Calculated properties

r²SCAN ΔSCF on r²SCAN+rVV10 geometries predicts that a surface Zr atom (bonded to 6 O, and to N of the adsorbate; 1.5 Å below the adsorbate-free surface's top heavy atom) beside intact adsorbed trisilylamine on surface-hydroxylated m-ZrO2(-111) (4.5 OH_br/nm²) (coverage 0.75 per nm²) (remark: its lab check passed, but had no case like this; its calibration, in a metal, may not carry over; less sure for a transition metal in a compound) has a core-level Zr 3d5/2 binding energy (from the vacuum level of the adsorbate-free surface, calibrated to one measured line) of 186.09 eV.